Calculated properties

* reaction Ru(CO)<sub>2</sub>(g) → Ru(CO)(g) + CO(g): PBE0-D3(BJ)//ωB97X-D3(BJ) (remark: not checked against measurements) bond dissociation energy (BDE) at 0 K 1.85 eV
* amorphous indium gallium zinc oxide with an atomic ratio of In:Ga:Zn = 1:3:2, O atom (neighbours Ga at 1.87 Å (which has 4 O), Ga at 1.87 Å (4 O), Ga at 1.88 Å (4 O)), melt-quench model no. 4, without defects: r2SCAN ΔSCF (remark: not checked against measurements; a learned potential made the glass) ΔBE(O 1s) relative to the O mean in the defect-free film 0.76 eV
* RP-phase Sr<sub>2</sub>TiO<sub>4</sub>, SG I4/mmm, stress = 0, ideal RP axes a ≤ b: r2SCAN+rVV10 lattice parameter a 3.876 angstrom, lattice parameter b 3.876 angstrom, length of lattice vector c 12.556 angstrom, volume per f.u. 94.31 Å^3
* Cu<sub>2</sub>O(100) surface bearing 5.6 bridging OH groups per nm², representing the native oxide of copper, reaction [C4H9O3P]H* + MoCl5 → [C4H9O3P]MoCl4* + HCl at a full inhibitor layer of butylphosphonic acid (bound by BuPO3H2 + OH* → PC4H10O3* + H2O; 5.6 per nm²), less one molecule per cell,, lateral cell area: 1.43 nm²: rev-vdW-DF2//r2SCAN+rVV10 (remark: not checked against measurements; from a constrained structure, not a true saddle; its electronic state is in doubt; the adsorbed precursor is ionized, so this holds only at about one per cell; the reference layer relaxed to a lower form; the true top may be higher) E<sub>a</sub> from the adsorbed state 2.20 eV
* low-cristobalite SiO<sub>2</sub> (101) facet terminated by single silanols at 4.9/nm², C atom (in a molecule with no bond to the surface; bonded to 3 H and C) of intact adsorbed EtCOOH, 0.61 nm⁻² coverage: r2SCAN ΔSCF on r2SCAN+rVV10 geometries (remark: its lab check passed, but had no case like this) C 1s BE (vs. E<sub>vac</sub> of the adsorbate-free surface, one-point calibration to experiment) 290.62 eV
* rhombohedral Bi2Te3 in R-3m, interstitial Cr: r2SCAN+rVV10 with HSE06 band edges (remark: a lower state may be missing; this method missed its lab check on levels) ZPL (h⁺ capture at q = +1) 0.43 eV, lattice relaxation energy for hole capture by the +1 charge state 0.11 eV, full width at half maximum of the emission band at 300 K for hole capture at charge +1 0.18 eV
* C<sub>2</sub>H<sub>2</sub>* on Mo(110): RPBE//rev-vdW-DF2 (remark: the same calculation in rev-vdW-DF2 missed its lab check) adsorption energy, with more negative values meaning stronger binding -3.41 eV, formation energy ΔE<sub>f</sub> with respect to gaseous CH<sub>4</sub> and H<sub>2</sub> 1.12 eV
* gas-phase reaction HfI4 + Si(OSiH3)3 → HfI3 + SiI(OSiH3)3, second reactant: a molecular model of an E′ centre, which is a threefold Si with an unpaired electron; surface modeled: silica: transition-state theory with Eckart tunneling on ωB97M-V//ωB97X-D3(BJ) (remark: not checked against measurements; another of the model's groups binds in the highest saddle, which may lie too low; overstated, as the saddle lies below the reactants; strong spin-orbit coupling is left out) base-10 logarithm of the high-pressure-limit probability of reaction per collision at 100 °C -5.8, base-10 logarithm of the high-pressure-limit probability of reaction per collision at 200 °C -6.1, base-10 logarithm of the high-pressure-limit probability of reaction per collision at 300 °C -6.2, base-10 logarithm of the high-pressure-limit probability of reaction per collision at 400 °C -6.2